First-principles data

| crystal | symmetry | method | atomic volume [A^3/atom] |
|---|---|---|---|
| V3Fe5 | Im-3m | r2SCAN meta-GGA | 12 |
| BaBiAs | C2/m | r2SCAN+rVV10 | 35 |
| K3AmF7 | Cm | r2SCAN meta-GGA | 19 |
| LiPt2CdGa2 | P-3m1 | r2SCAN meta-GGA | 16 |
| VNiRuGe | I-4m2 | r2SCAN meta-GGA | 13 |
| Sr3SbI3 | Pm-3m | r2SCAN+rVV10 | 42 |
| CsLiBeBr4 | P21/m | r2SCAN+rVV10 | 28 |
| La2MgGa2 | P4/mbm | r2SCAN meta-GGA | 27 |
| Fr2KAs | P63/mmc | r2SCAN+rVV10 | 45 |
| KNa4Cu3F12 | Im-3 | r2SCAN meta-GGA | 13 |
| Y4PtAsTe2 | P2/m | r2SCAN+rVV10 | 27 |
| Rb3Cu2F7 | I4/mmm | r2SCAN meta-GGA | 15 |